Simulation summary

r2SCAN+rVV10 gives the reaction iPrOH → C3H7O* + H* (by C-H scission; iPrOH = isopropanol) on bare (110) face of tungsten (1.13 nm² cell) a Bader charge of the reacting C atom at the transition state of -0.23 e and a Bader charge of the reacting H atom at the transition state of -0.15 e.

transition-state theory on r2SCAN+rVV10 gives tetrakis(dimethylamido)hafnium adsorbed on a full inhibitor layer of trichloro(propyl)silane (bound by Si(nPr)Cl3 + H* → SiC3H7Cl2* + HCl; 2.5 per nm²), less one molecule per cell, on amorphous HfO2 with 6.7 OH/nm² (1.19 nm² cell) (remark: not checked against measurements; one patch of a glass that a learned potential made; with estimated vibrations) a Arrhenius activation energy of molecular desorption (250 °C) of 0.84 eV, a log10 of the prefactor of molecular desorption in s⁻¹ (250 °C) of 19.1, a log10 of the rate constant of molecular desorption in s⁻¹ (150 °C) of 9.0, a log10 of the rate constant of molecular desorption in s⁻¹ (250 °C) of 11.0 and a log10 of the rate constant of molecular desorption in s⁻¹ (350 °C) of 12.3.

harmonic transition-state theory on rev-vdW-DF2 gives the reaction Ti(N(CH3)2)2N* + H* → Ti(N(CH3)2)N* + HN(CH3)2* on N/Ti-terminated TiN(100) (remark: this method missed its lab check on barriers; the saddle is only one stage's, and another may be higher; DFT didn't follow the whole path) a log10 of the forward rate constant in s⁻¹ (200 °C, per site at unit coverages) of -3.2, a log10 of the forward rate constant in s⁻¹ (300 °C, per site at unit coverages) of -0.3, a log10 of the forward rate constant in s⁻¹ (400 °C, per site at unit coverages) of 1.8 and a log10 of the backward rate constant in s⁻¹ (300 °C, per site at unit coverages) of 8.7.

PBE0-D3(BJ)//ωB97X-D3(BJ) gives the dissociation of an isolated SiHFCl molecule into SiHF and Cl⁻ upon capture of a free electron (remark: not checked against measurements) a thermochemical threshold energy at 0 K of 0.05 eV.

BEEF-vdW on rescaled rev-vdW-DF2 geometries gives a single Si_Al defect 1.1 Å beneath the Al-terminated Al3Ta(110) surface (remark: the same calculation in rev-vdW-DF2 missed its lab check on pure metals) a substitution energy (Si taken from solid Si, Al returned to solid Al) of 0.16 eV and a segregation energy (from the like site 4.0 Å deep, negative if this site is favored) of 0.01 eV.

r²SCAN predicts that an O atom (bonded to 3 In and 1 Ga; 3.35 Å from the defect) at interstitial H (charge -1; as a hydroxyl; nearest metals Zn at 2.5 Å, Ga at 2.5 Å, In at 2.7 Å, In at 2.8 Å and Ga at 3.0 Å) in amorphous In-Ga-Zn-O (In:Ga:Zn = 3:2:1) (remark: such values missed their lab check; a learned potential made the glass; metals trap two of the electrons, and in HSE06 such forms are almost never as stable as charge +1) has a quadrupole coupling C_Q of ¹⁷O of -1.76 MHz and a field-gradient asymmetry η of 0.58.

transition-state theory on rev-vdW-DF2//r2SCAN+rVV10 (no better than guessing on published processes) gives the initial uptake of bis(cyclopentadienyl)cobalt with no inhibitor on TiN(111) with a full O layer on the sites of the next N layer and one third of the O terminated by H, versus amorphous SiO2 (4.1 OH/nm²) (precursor at 10 Pa) (remark: this method missed its lab check on sticking probabilities; first steps on ideal surfaces, not a film's selectivity; one patch of a glass that a learned potential made; the slab has a lower form; this approach missed its lab check on selectivity; uptake on oxidised TiN is rough) a log10 of the uptake rate on oxidised TiN over that on SiO2 (150 °C) of 2.5, a log10 of the uptake rate on oxidised TiN over that on SiO2 (250 °C) of 1.0 and a log10 of the uptake rate on oxidised TiN over that on SiO2 (350 °C) of 0.1.

r2SCAN-D4//ωB97X-D3(BJ) gives the gas-phase dissociative electron attachment e⁻ + GeH2Cl → GeHCl + H⁻ (remark: not checked against measurements) a thermochemical threshold energy at 0 K of 1.36 eV.